Simulation summary

With transition-state theory on optB88-vdW//r2SCAN+rVV10, we obtain for the reaction MoOCl4 → MoOCl3* + Cl* on bare ruthenium(10-10) (0.92 nm² cell, gas at 10 Pa) (remark: r2SCAN+rVV10 missed its lab check on sticking probabilities; a bond of the adsorbed molecule is much longer than in the gas; its electronic state is in doubt; other bonds change too; r2SCAN+rVV10's magnetism here may be an artefact) an activation energy for reaction out of the adsorbed state from the Arrhenius equation at 250 °C of 0.14 eV and a log10 of the rate constant from the adsorbed state in s⁻¹ at 250 °C of 11.3. Calculations on the reaction C6H11O* + H2O → C6H12O + OH* at a full inhibitor layer of 3-hexyne (bound by hexyne + H* → C6H11*; 2.8 per nm²) on wurtzite CoO(0001) with 5.7 bridging OH per nm² (a model of native cobalt oxide) (1.40 nm² cell, gas at 10 Pa) with transition-state theory on optB88-vdW//r2SCAN+rVV10 (remark: r2SCAN+rVV10 missed its lab check on layers' densities and losses; a higher saddle may lie on the way; includes a rearrangement of the surface; the top comes before the co-reactant splits; this method nearly closes the oxide's gap) yield an activation energy for reaction out of the adsorbed state from the Arrhenius equation at 250 °C of 1.36 eV and a log10 of the rate constant from the adsorbed state in s⁻¹ at 250 °C of 0.3. Calculations on the reaction Mo(cht)(CO)2* + H2 → Mo(cht)(CO)2(H2) (which leaves the surface) on AlN(0001), with NH2 on three in four of the top Al atoms and NH3 on the rest, carrying the product of Mo(cht)(CO)3 → Mo(cht)(CO)2* + CO (1.00 nm² cell, gas at 10 Pa) with transition-state theory on ωB97M-V//r2SCAN+rVV10 (remark: not checked against measurements; a higher saddle may lie on the way; an unconfirmed saddle; the polar slab has an unscreened field) yield an activation energy for reaction out of the adsorbed state from the Arrhenius equation at 250 °C of 0.69 eV, a log10 of the rate constant from the adsorbed state in s⁻¹ at 250 °C of 4.9 and a log10 of the reactive sticking coefficient at 250 °C of -7.4. Calculations on the reaction HfCl4 → HfCl3* + Cl* at a full inhibitor layer of aniline (bound by aniline → aniline*; 1.3 per nm²) on bare iridium(111) (1.59 nm² cell, gas at 10 Pa) with transition-state theory on rev-vdW-DF2//r2SCAN+rVV10 (remark: not checked against measurements; with estimated vibrations) yield an activation energy for reaction out of the adsorbed state from the Arrhenius equation at 250 °C of 0.47 eV, a log10 of the rate constant from the adsorbed state in s⁻¹ at 250 °C of 8.6, a common logarithm of the rate coefficient for the reverse process (per second) at 250 °C of 8.2 and a log10 of the forward rate per site in s⁻¹ at 250 °C, ignoring the reverse reaction of 4.1. With transition-state theory on optB88-vdW//r2SCAN+rVV10, we obtain for the reaction [C6H5N]H* + Mo(NtBu)2(NMe2)2 → [C6H5N]Mo(NtBu)2(NMe2)* + HNMe2 (Mo(NtBu)2(NMe2)2 = bis(tert-butylimido)bis(dimethylamido)molybdenum) at a full inhibitor layer of aniline (bound by aniline → C6H6N* + ½ H2; 2.7 per nm²) on bare tungsten(110) (1.48 nm² cell, gas at 10 Pa) (remark: not checked against measurements; from a constrained structure, not a true saddle; with estimated vibrations) an activation energy for reaction out of the adsorbed state from the Arrhenius equation at 250 °C of 1.21 eV, a log10 of the rate constant from the adsorbed state in s⁻¹ at 250 °C of -2.4, a common logarithm of the rate coefficient for the reverse process (per second) at 250 °C of -1.4 and a log10 of the reactive sticking coefficient at 250 °C of -10.9. Calculations on the reaction O-H* + MoO2Cl2 → O-MoO2Cl* + HCl at a full inhibitor layer of (dimethylamino)dimethyl(octyl)silane (bound by SiMe2(nOct)(NMe2) + H* → SiC10H23* + C2H7N; 2.8 per nm²) on amorphous SiO2 with 4.1 OH per nm² (1.45 nm² cell, gas at 10 Pa) with transition-state theory on ωB97M-V//r2SCAN+rVV10 (remark: not checked against measurements; an unconfirmed saddle; one patch of a glass that a learned potential made; the slab has a lower form; with estimated vibrations) yield an activation energy for reaction out of the adsorbed state from the Arrhenius equation at 400 °C of 2.08 eV, a log10 of the rate constant from the adsorbed state in s⁻¹ at 400 °C of -3.2, a common logarithm of the rate coefficient for the reverse process (per second) at 400 °C of 8.7 and a log10 of the reactive sticking coefficient at 400 °C of -15.3. Calculations on the reaction HfCl4 → HfCl3* + Cl* at a full inhibitor layer of butanoic acid (bound by nPrCOOH + OH* → C4H7O2* + H2O; 5.0 per nm²) on a-HfO2 with an OH site density of 6.7 sites/nm² (1.19 nm² cell, gas at 10 Pa) with transition-state theory on rev-vdW-DF2//r2SCAN+rVV10 (remark: not checked against measurements; from a constrained structure, not a true saddle; one patch of a glass that a learned potential made; the inhibitors move aside, over an unknown barrier; the top may be a constrained point on the way into the layer; the top of the way in, as none of the reaction's own was located; with estimated vibrations) yield an activation energy for reaction out of the adsorbed state from the Arrhenius equation at 250 °C of 1.56 eV, a log10 of the rate constant from the adsorbed state in s⁻¹ at 250 °C of -3.6 and a log10 of the forward rate per site in s⁻¹ at 250 °C, ignoring the reverse reaction of -13.2. Calculations on the reaction Hf(NMe2)4 → Hf(NMe2)3* + NMe2* (Hf(NMe2)4 = tetrakis(dimethylamido)hafnium) at a full inhibitor layer of (dimethylamino)trimethylsilane (bound by SiMe3(NMe2) + H* → SiC3H9* + C2H7N; 2.8 per nm²) on hydroxylated (0001) surface of wurtzite ZnO with 5.6 bridging OH groups per nm² (1.44 nm² cell, gas at 10 Pa) with transition-state theory on HSE06-D3(BJ)//r2SCAN+rVV10 (remark: not checked against measurements; an unconfirmed saddle; the polar slab has an unscreened field; with estimated vibrations) yield an activation energy for reaction out of the adsorbed state from the Arrhenius equation at 250 °C of 2.42 eV, a log10 of the rate constant from the adsorbed state in s⁻¹ at 250 °C of -15.6 and a log10 of the forward rate per site in s⁻¹ at 250 °C, ignoring the reverse reaction of -25.8. Calculations on the reaction [C6H5N]H* + Ta(NtBu)(NMe2)3 → [C6H5N]Ta(NtBu)(NMe2)2* + HNMe2 (Ta(NtBu)(NMe2)3 = (tert-butylimido)tris(dimethylamido)tantalum) at a full inhibitor layer of aniline (bound by aniline → C6H6N* + ½ H2; 2.6 per nm²) on bare molybdenum(110) (1.54 nm² cell, gas at 10 Pa) with transition-state theory on rev-vdW-DF2//r2SCAN+rVV10 (remark: not checked against measurements; with estimated vibrations) yield an activation energy for reaction out of the adsorbed state from the Arrhenius equation at 250 °C of 1.41 eV, a log10 of the rate constant from the adsorbed state in s⁻¹ at 250 °C of -3.9, a common logarithm of the rate coefficient for the reverse process (per second) at 250 °C of 5.1 and a log10 of the reactive sticking coefficient at 250 °C of -16.9. With transition-state theory on rev-vdW-DF2//r2SCAN+rVV10, we obtain for the reaction O-H* + Ru(EtCp)2 → O-Ru(EtCp)* + EtCpH (Ru(EtCp)2 = bis(ethylcyclopentadienyl)ruthenium) at a full inhibitor layer of pyridine (bound by pyridine → C5H4N* + H*; 2.0 per nm²), less one molecule per cell, on a-MoO3 with 4.1 OH/nm² (Mo native oxide model) (1.46 nm² cell, gas at 10 Pa) (remark: not checked against measurements; a structure isn't fully relaxed; from a constrained structure, not a true saddle; one patch of a glass that a learned potential made; with estimated vibrations) an activation energy for reaction out of the adsorbed state from the Arrhenius equation at 250 °C of 1.09 eV, a log10 of the rate constant from the adsorbed state in s⁻¹ at 250 °C of 2.7, a common logarithm of the rate coefficient for the reverse process (per second) at 250 °C of 11.9 and a log10 of the reactive sticking coefficient at 250 °C of -10.6. With transition-state theory on rev-vdW-DF2//r2SCAN+rVV10, we obtain for the reaction Ru(tmm)(CO)3 → Ru(tmm)(CO)2* + CO (Ru(tmm)(CO)3 = tricarbonyl(trimethylenemethane)ruthenium) at a full inhibitor layer of 3-hexyne (bound by hexyne + H* → C6H11*; 2.7 per nm²) on amorphous WO3 surface bearing 4.1 OH groups per square nanometer, a model of the native oxide on W metal (1.46 nm² cell, gas at 10 Pa) (remark: not checked against measurements; from a constrained structure, not a true saddle; one patch of a glass that a learned potential made; with estimated vibrations) an activation energy for reaction out of the adsorbed state from the Arrhenius equation at 250 °C of 2.32 eV, a log10 of the rate constant from the adsorbed state in s⁻¹ at 250 °C of -9.3, a common logarithm of the rate coefficient for the reverse process (per second) at 250 °C of 10.2 and a log10 of the reactive sticking coefficient at 250 °C of -22.4. With transition-state theory on r2SCAN+rVV10, we obtain for the reaction [C6H6N]* + MoO2Cl2 → Cl* + [C6H6N]MoO2Cl at a full inhibitor layer of aniline (bound by aniline → C6H6N* + ½ H2; 3.0 per nm²) on bare Rh(111) (0.99 nm² cell, gas at 10 Pa) (remark: not checked against measurements; an unconfirmed saddle; r2SCAN+rVV10's magnetism here may be an artefact; with estimated vibrations) an activation energy for reaction out of the adsorbed state from the Arrhenius equation at 400 °C of 1.08 eV, a log10(ν / s⁻¹) of the reaction out of the adsorbed state at 400 °C of 13.2, a log10 of the rate constant from the adsorbed state in s⁻¹ at 400 °C of 5.1, a common logarithm of the rate coefficient for the reverse process (per second) at 400 °C of 11.2 and a log10 of the reactive sticking coefficient at 400 °C of -4.7. Calculations on the reaction Ru(chd)(CO)3 → Ru(chd)(CO)2* + CO (Ru(chd)(CO)3 = tricarbonyl(1,3-cyclohexadiene)ruthenium) on amorphous RuO2 film on Ru(0001) bearing 3.8 OH/nm² (model of the native oxide on Ru) (1.57 nm² cell, gas at 10 Pa) with transition-state theory on r2SCAN+rVV10 (remark: this method missed its lab check on sticking probabilities; a lower, reacted state exists; a structure isn't fully relaxed; one patch of a glass that a learned potential made; other bonds change too; with estimated vibrations) yield an activation energy for reaction out of the adsorbed state from the Arrhenius equation at 250 °C of 0.63 eV, a log10(ν / s⁻¹) of the reaction out of the adsorbed state at 250 °C of 11.9, a log10 of the rate constant from the adsorbed state in s⁻¹ at 250 °C of 5.8, a common logarithm of the rate coefficient for the reverse process (per second) at 250 °C of 11.2 and a log10 of the reactive sticking coefficient at 250 °C of -3.0. Calculations on the reaction Ru(cymene)(chd) → Ru(cymene)* + chd (Ru(cymene)(chd) = (1,3-cyclohexadiene)(p-cymene)ruthenium) on a-TiO2 with an OH site density of 4.1 sites/nm² (1.46 nm² cell, gas at 10 Pa) with transition-state theory on optB88-vdW//r2SCAN+rVV10 (remark: r2SCAN+rVV10 missed its lab check on sticking probabilities; a higher saddle may lie on the way; a lower path may exist; a spin crossing wasn't calculated; one patch of a glass that a learned potential made; the saddle covers only part of the step) yield an activation energy for reaction out of the adsorbed state from the Arrhenius equation at 250 °C of 1.73 eV, a log10 of the rate constant from the adsorbed state in s⁻¹ at 250 °C of -2.9, a common logarithm of the rate coefficient for the reverse process (per second) at 250 °C of 8.2 and a log10 of the reactive sticking coefficient at 250 °C of -8.0. With transition-state theory on rev-vdW-DF2//r2SCAN+rVV10, we obtain for the reaction [C6H4N3]* + Mo(CO)6 → [C6H4N3]Mo(CO)5* + CO at a full inhibitor layer of benzotriazole (bound by benzotriazole → C6H4N3* + ½ H2; 5.0 per nm²) on bare TiN(100) (1.78 nm² cell, gas at 10 Pa) (remark: not checked against measurements; from a constrained structure, not a true saddle; with estimated vibrations) an activation energy for reaction out of the adsorbed state from the Arrhenius equation at 250 °C of 6.63 eV, a log10 of the rate constant from the adsorbed state in s⁻¹ at 250 °C of -53.3 and a log10 of the reactive sticking coefficient at 250 °C of -67.8. Calculations on the reaction Ru(C6H6)* + H2 → RuH(C6H6·H)* on hydroxylated monoclinic ZrO2(-111), with 4.5 bridging OH per nm², carrying the product of Ru(C6H6)(chd) → Ru(C6H6)* + chd (1.33 nm² cell, gas at 10 Pa) with transition-state theory on optB88-vdW//r2SCAN+rVV10 (remark: not checked against measurements; a lower path may exist; with estimated vibrations) yield an activation energy for reaction out of the adsorbed state from the Arrhenius equation at 250 °C of 0.47 eV, a log10 of the rate constant from the adsorbed state in s⁻¹ at 250 °C of 7.4 and a log10 of the forward rate per site in s⁻¹ at 250 °C, ignoring the reverse reaction of -0.8. Calculations on the reaction [C6H5O3P]H* + MoCl5 → [C6H5O3P]MoCl4* + HCl at a full inhibitor layer of phenylphosphonic acid (bound by PhPO3H2 + OH* → PC6H6O3* + H2O; 3.6 per nm²) on a-Al2O3 with an OH site density of 7.2 sites/nm² (1.11 nm² cell, gas at 10 Pa) with transition-state theory on optB88-vdW//r2SCAN+rVV10 (remark: not checked against measurements; one patch of a glass that a learned potential made; the slab has a lower form; with estimated vibrations) yield an activation energy for reaction out of the adsorbed state from the Arrhenius equation at 400 °C of 2.04 eV, a log10 of the rate constant from the adsorbed state in s⁻¹ at 400 °C of -5.0 and a log10 of the reactive sticking coefficient at 400 °C of -14.8. With transition-state theory on rev-vdW-DF2//r2SCAN+rVV10, we obtain for the reaction Ru(dmpd)* + H2 → RuH* + Hdmpd on Ru(dmpd)2-dosed a-Ta2O5, 4.7 OH/nm², i.e. O-H* + Ru(dmpd)2 → O-Ru(dmpd)* + Hdmpd (1.27 nm² cell, gas at 10 Pa) (remark: not checked against measurements; one patch of a glass that a learned potential made; the precursor's own reaction is doubtful; the reference surface relaxed to a lower form; the saddle covers only part of the step; the slab has a lower form) an activation energy for reaction out of the adsorbed state from the Arrhenius equation at 250 °C of 0.22 eV, a log10 of the rate constant from the adsorbed state in s⁻¹ at 250 °C of 10.4, a common logarithm of the rate coefficient for the reverse process (per second) at 250 °C of 13.0 and a log10 of the forward rate per site in s⁻¹ at 250 °C, ignoring the reverse reaction of 2.4. Calculations on the reaction Ru(C6H6)(chd·H)* + H2 → Ru(chd·H)(H2)* + C6H6 (with the co-reactant's H-H bond parted) on Si(100)-(2×1), with one H on each dimer atom, carrying the product of Si-H* + Ru(C6H6)(chd) → Si-Ru(C6H6)(chd·H)* (1.18 nm² cell, gas at 10 Pa) with transition-state theory on rev-vdW-DF2//r2SCAN+rVV10 (remark: not checked against measurements; a higher saddle may lie on the way; a lower path may exist; with estimated vibrations) yield an activation energy for reaction out of the adsorbed state from the Arrhenius equation at 250 °C of 0.93 eV, a log10 of the rate constant from the adsorbed state in s⁻¹ at 250 °C of 2.4 and a log10 of the reactive sticking coefficient at 250 °C of -10.0. With transition-state theory on r2SCAN+rVV10, we obtain for the reaction O-H* + Ru(EtCp)2 → O-Ru(EtCp)* + EtCpH (Ru(EtCp)2 = bis(ethylcyclopentadienyl)ruthenium) at a full inhibitor layer of aniline (bound by aniline + OH* → C6H6N* + H2O; 3.3 per nm²), less one molecule per cell, on hydroxylated hexagonal La2O3(0001) (10.0 OH/nm²) (1.20 nm² cell, gas at 10 Pa) (remark: not checked against measurements; the slab has a lower form; the surface has many forms, and lower ones may exist; with estimated vibrations) an activation energy for reaction out of the adsorbed state from the Arrhenius equation at 250 °C of 2.62 eV, a log10(ν / s⁻¹) of the reaction out of the adsorbed state at 250 °C of 12.8, a log10 of the rate constant from the adsorbed state in s⁻¹ at 250 °C of -12.4 and a log10 of the reactive sticking coefficient at 250 °C of -22.6. Calculations on the reaction Hf(NMe2)4 → C8H23HfN4* + H* (by C-H scission, on the surface's metal atoms; Hf(NMe2)4 = tetrakis(dimethylamido)hafnium) on bare TaN(100) (cubic, distorted) (1.54 nm² cell, gas at 10 Pa) with transition-state theory on optB88-vdW//r2SCAN+rVV10 (remark: r2SCAN+rVV10 missed its lab check on sticking probabilities; a structure isn't fully relaxed; includes a rearrangement of the surface; its electronic state is in doubt; the ideal slab's distortion is peculiar to this cell) yield an activation energy for reaction out of the adsorbed state from the Arrhenius equation at 250 °C of 0.68 eV and a log10 of the rate constant from the adsorbed state in s⁻¹ at 250 °C of 4.7. Calculations on the reaction O-H* + Mo(PhEt)2 → O-Mo(PhEt)(PhEt·H)* (Mo(PhEt)2 = bis(ethylbenzene)molybdenum) on β-Si3N4(0001) with 6.0 OH/nm² and 6.0 NH/nm² (1.50 nm² cell, gas at 10 Pa) with transition-state theory on rev-vdW-DF2//r2SCAN+rVV10 (remark: this method missed its lab check on sticking probabilities; a lower path may exist; the slab has a lower form) yield an activation energy for reaction out of the adsorbed state from the Arrhenius equation at 250 °C of 1.43 eV, a log10 of the rate constant from the adsorbed state in s⁻¹ at 250 °C of -0.9, a common logarithm of the rate coefficient for the reverse process (per second) at 250 °C of 5.8 and a log10 of the forward rate per site in s⁻¹ at 250 °C, ignoring the reverse reaction of -8.5. With transition-state theory on optB88-vdW//r2SCAN+rVV10, we obtain for the reaction Hf(NMe2)4 → C8H23HfN4* + H* (by C-H scission; Hf(NMe2)4 = tetrakis(dimethylamido)hafnium) at a full inhibitor layer of aniline (bound by aniline → C6H6N* + ½ H2; 3.7 per nm²) on bare copper(110) (1.08 nm² cell, gas at 10 Pa) (remark: not checked against measurements; with estimated vibrations) an activation energy for reaction out of the adsorbed state from the Arrhenius equation at 250 °C of 1.26 eV, a log10 of the rate constant from the adsorbed state in s⁻¹ at 250 °C of -2.3, a common logarithm of the rate coefficient for the reverse process (per second) at 250 °C of 8.4 and a log10 of the reactive sticking coefficient at 250 °C of -12.6. With transition-state theory on ωB97M-V//r2SCAN+rVV10, we obtain for the reaction Ru(dmbd)(CO)3 → Ru(dmbd)(CO)2* + CO (Ru(dmbd)(CO)3 = tricarbonyl(2,3-dimethylbutadiene)ruthenium) on 4H-SiC(0001) surface with each outermost Si atom capped by a single H (0.98 nm² cell, gas at 10 Pa) (remark: r2SCAN+rVV10 missed its lab check on sticking probabilities; on the hexagonally stacked one of this polytype's two terraces) an activation energy for reaction out of the adsorbed state from the Arrhenius equation at 250 °C of 1.52 eV, a log10 of the rate constant from the adsorbed state in s⁻¹ at 250 °C of -1.0, a common logarithm of the rate coefficient for the reverse process (per second) at 250 °C of 9.2 and a log10 of the reactive sticking coefficient at 250 °C of -14.4.